With r²SCAN+U, we obtain for FeMoO3 (space group R-3) an atomic volume of 11.1 Å³ per atom. With r²SCAN+rVV10, we obtain for Ba2CuBi (space group No. 225) a volumetric mass density of 6.43 g/cm³, an energy relative to the most stable decomposition products of 179 meV/atom and a cohesive energy of 3.38 eV atom⁻¹. With r²SCAN, we obtain for a (10-10)-oriented Ir3Sn2Bi surface (space group No. 189) a surface energy of 1.35 J m-2. Calculations on HgCd3Se4 (space group No. 31) with r²SCAN+rVV10 yield a bulk modulus B0 of 54 GPa. With r²SCAN, we obtain for La6TiRu2N9 (space group No. 71) an atomic volume of 15.5 Å³ per atom. Calculations on ZrSn2O6 (space group No. 65) (temperature: 300) with Boltzmann equation in r²SCAN yield a directionally averaged lattice thermal conductivity κL at room temperature from the r2SCAN phonon BTE of 27.59 W m-1 K-1, a κ_lat along the lowest-conductivity axis (T = 300 K, BTE, r²SCAN) of 22.27 W m-1 K-1 and a ratio of largest to smallest principal lattice thermal conductivity at room temperature from the phonon Boltzmann equation at the r²SCAN level of 1.69. Calculations on Sm8Si4O14Te5Se (space group No. 141) with r²SCANh yield an electronic contribution to the dielectric constant of 5.76, a frequency of the lowest Γ-point optical mode of 18 cm⁻¹ and a maximum zone-center phonon frequency with LO-TO splitting of 990 cm⁻¹. With r²SCAN, we obtain for Ca2Zr7O16 (space group No. 1) an atomic volume of 12.3 Å³ per atom. Calculations on Sc2SiS (space group I41/amd) with r²SCAN yield an atomic volume of 19.2 Å³ per atom. With isotropic Eliashberg theory in r²SCAN, we obtain for BaCd17Pb (space group No. 160) a superconducting transition temperature from isotropic Eliashberg theory of 2.3 K. Calculations on a (10-14)-oriented CaAs2O6 surface (space group No. 193) with r²SCAN yield a surface energy of 0.86 J m-2. With G0W0@r²SCAN, we obtain for CsHgZnF6 (space group P42/mmc) a G0W0 band narrowing at the Fermi level (r2SCAN starting point) of -17 %, a width of the occupied bands in r²SCAN-based single-shot GW of 6.26 eV and a G0W0 quasiparticle weight at the Fermi level (r2SCAN starting point) of 0.50. With evGW0 from r²SCAN, we obtain for BaCaMgTe3 (space group No. 62) a minimum direct band gap (evGW0) of 3.23 eV. Calculations on inverse spinel magnesium aluminate (space group No. 91) with r²SCAN yield a magnetization M of 0.00 μB/atom. With r²SCAN, we obtain for LiHfPdIn (space group No. 216) a magnetization M of 0.00 μB/atom. Calculations on ScTiB4 (space group No. 191) with r²SCAN yield a shear modulus of 238 GPa and a Young's modulus E of 528 GPa. With r²SCAN+rVV10, we obtain for PbYMn2Te8 (space group No. 51) an atomic volume of 31.7 Å³ per atom. With r²SCAN, we obtain for Li3Ge (space group No. 193) a volumetric mass density of 2.31 g/cm³, an energy relative to the most stable decomposition products of 166 meV/atom, a cohesive energy of 2.37 eV atom⁻¹ and an electronic DOS g(EF) of 0.18 per eV per atom. Calculations on Ca8FeGe (space group P4/nmm) (wavelength: 555, thickness: 10) with r²SCAN yield a lowest plasma energy ħω_p over all polarisations of 0.17 eV, an intermediate-to-maximum principal plasma frequency ratio of 1, an energy width ΔE of the transparent range above the lowest plasmon resonance of 0.00 eV, a reflectance (555 nm) of 54 %, a Q_LSP (−ε′/ε″) at 555 nm of 0.66 and a lightness L* of 79. With r²SCAN, we obtain for Sr3FeVReO9 (space group P4mm) (wavelength: 555, thickness: 200) a lowest plasma energy ħω_p over all polarisations of 0.07 eV, an intermediate-to-maximum principal plasma frequency ratio of 1, an energy width ΔE of the transparent range above the lowest plasmon resonance of 0.01 eV, a reflectance (555 nm) of 10 %, a Q_LSP (−ε′/ε″) at 555 nm of 0.00 and a lightness L* of 40. Calculations on SnSb4As3 (space group No. 6) with r²SCAN yield a ΔEf of 0.00 eV atom⁻¹. Calculations on Sc18C2O6N9H (space group No. 47) with r²SCAN yield a width of the hyperbolic energy window of 0.00 eV, a C* of 3, a lightness L* of 48, a colour coordinate a* of 0.00, a color coordinate b* of -3 and a lowest plasma energy ħω_p over all polarisations of 2.67 eV. Calculations on Sc2Si4O11 (space group No. 15) with HSEsol yield a ΔEf of -3.24 eV atom⁻¹. With PBEsol, we obtain for CaCeNb2O8 (space group No. 5) a calculated E_gap of 1.73 eV.